Relaxed structures from a DFT study of these cases:
- a 2-atom W cluster on α-cristobalite SiO2(101) with 2.4 OSiMe3 and 2.4 OH per nm²
- a single W adatom on α-cristobalite SiO2(101) with 2.4 OSiMe3 and 2.4 OH per nm²
- a 3-atom W cluster on α-cristobalite SiO2(101) with 2.4 OSiMe3 and 2.4 OH per nm²
- a 4-atom W cluster on α-cristobalite SiO2(101) with 2.4 OSiMe3 and 2.4 OH per nm²
- a 5-atom W cluster on α-cristobalite SiO2(101) with 2.4 OSiMe3 and 2.4 OH per nm²
- a 6-atom W cluster on α-cristobalite SiO2(101) with 2.4 OSiMe3 and 2.4 OH per nm²

They can include metastable forms and reference structures, such as a clean host or a free molecule. Learned potentials proposed many of the starting structures, and made any amorphous part.

A slab (C12H48O64Si36W6, net moment 2 μB), relaxed in rev-vdW-DF2 with the first 40 atoms held:
166
Lattice="12.8567 0 0 -2.0524 12.6918 0 0 0 30.6" pbc="T T F"
H 7.08 2.814 2
H 3.353 5.987 2
H -0.375 9.16 2
H 8.755 12.333 2
H 1.73 0.184 2.474
H 10.859 3.357 2.474
H 7.132 6.53 2.474
H 3.405 9.703 2.474
O 5.86 1.102 3.332
O 2.133 4.275 3.332
O 11.262 7.448 3.332
O 7.535 10.621 3.332
Si 6.589 2.542 3.355
Si 2.862 5.715 3.355
Si -0.866 8.888 3.355
Si 8.264 12.061 3.355
Si 2.254 0.294 3.843
O 9.266 0.518 3.774
Si 11.383 3.467 3.843
O 5.539 3.691 3.774
Si 7.656 6.64 3.843
O 1.812 6.864 3.774
Si 3.929 9.813 3.843
O 10.942 10.037 3.774
O 0 2.816 3.898
O 9.129 5.989 3.898
O 5.402 9.162 3.898
O 1.675 12.335 3.898
Si 5.232 0.017 4.345
O 2.383 1.84 4.29
Si 1.505 3.19 4.345
O 11.512 5.013 4.29
Si 10.634 6.363 4.345
O 7.785 8.186 4.29
Si 6.907 9.536 4.345
O 4.058 11.358 4.29
O 7.806 2.577 4.414
O 4.078 5.75 4.414
O 0.351 8.923 4.414
O 9.48 12.096 4.414
Si 9.109 1.723 4.845
O 10.422 2.673 4.89
Si 5.374 4.885 4.866
O 6.689 5.84 4.89
Si 1.649 8.057 4.861
O 2.956 9.025 4.896
Si 10.769 11.231 4.859
O -0.763 12.176 4.894
O 1.577 3.815 5.85
O 10.709 6.995 5.845
O 5.291 0.578 5.888
O 6.9 10.173 5.872
O 8.897 1.12 6.327
O 5.144 4.245 6.34
O 1.443 7.409 6.333
O 10.455 10.62 6.331
O 9.535 5.018 7.116
O 0.597 1.762 7.164
O 5.817 8.247 7.219
Si 1.144 3.288 7.323
Si 10.237 6.476 7.309
O 2.131 11.373 7.348
Si 4.868 0.164 7.406
Si 6.507 9.707 7.395
O -0.157 10.002 7.508
O 11.15 0.586 7.672
O 7.333 3.651 7.74
Si 9.648 1.183 7.759
Si 5.842 4.307 7.81
O 3.641 6.863 7.779
Si 2.115 7.387 7.813
Si -1.656 10.588 7.77
O -0.057 4.218 7.906
O 9.119 7.484 7.911
O 3.763 1.206 7.972
Si 12.654 0.834 8.243
Si 8.831 4.06 8.234
Si 1.277 10.295 8.193
O 5.461 10.71 8.17
O 6.01 5.84 8.313
O 11.485 6.438 8.344
Si 5.144 7.227 8.312
O 6.119 0.192 8.45
O 9.712 2.697 8.359
O 2.367 3.387 8.383
O 2.099 8.917 8.407
O 7.815 9.699 8.366
O -1.505 12.089 8.39
O 8.78 0.257 8.745
O 1.242 6.412 8.759
O 10.4 9.649 8.818
Si 3.618 2.51 8.946
O 4.947 3.446 8.855
Si -0.122 5.534 8.867
Si 9.027 8.767 8.909
Si 5.377 12.099 9.013
O -0.162 1.495 9.729
O 8.851 4.774 9.706
H 8.471 5.67 9.771
O 5.257 7.847 9.789
O 1.02 10.744 9.769
H 7.072 2.379 9.912
H 12.338 2.39 9.861
H 0.728 11.631 10.046
H 4.615 8.515 10.236
O -0.307 5.035 10.4
O 8.816 8.194 10.409
O 3.359 2 10.456
H -0.069 7.901 10.545
H 10.402 0.339 10.739
H 11.014 7.838 10.72
O 5.417 12.134 10.692
H 10.073 2.083 10.809
C 7.007 2.232 10.996
H 7.246 10.618 11.011
H 5.956 2.003 11.226
C -0.895 7.666 11.238
C 9.917 1.125 11.327
W 2.34 9.724 11.304
H 7.28 3.183 11.48
Si 8.085 0.847 11.595
H 6.219 7.283 11.623
H 0.708 3.319 11.702
H 3.57 4.841 11.678
Si -0.672 5.909 11.8
H 8.785 10.996 11.838
C 7.859 10.398 11.893
H 0.715 1.576 12.044
Si 3.022 2.444 12.038
H 9.844 5.055 11.95
Si 8.32 8.603 11.97
H -0.798 8.385 12.063
W 4.356 10.774 12.124
H 10.425 1.175 12.302
C 1.181 2.536 12.306
H 4.986 3.956 12.286
C 3.895 4.058 12.385
C 6.966 7.381 12.436
H 1.703 6.26 12.518
C 10.748 4.994 12.572
H 7.37 6.371 12.621
H 11.021 3.928 12.656
W 4.438 8.432 12.72
H 7.298 10.694 12.795
H 4.612 0.664 12.866
C 0.75 5.95 13.034
H 2.825 0.256 13.091
C 3.607 1.051 13.172
H 10.429 9.204 13.196
W 2.046 8.342 13.273
C 9.62 8.468 13.305
W 2.217 11.143 13.298
C 7.863 0.652 13.44
H 0.974 2.736 13.369
H 3.68 4.429 13.4
H 10.059 7.47 13.418
H 6.527 7.727 13.408
H 0.964 5.021 13.576
H 10.518 5.353 13.586
H 6.831 0.511 13.788
H 8.244 1.618 13.831
H 0.449 6.691 13.817
H 6.42 12.547 13.886
H 3.66 1.392 14.217
H 9.09 8.701 14.245
W 3.609 9.688 14.627
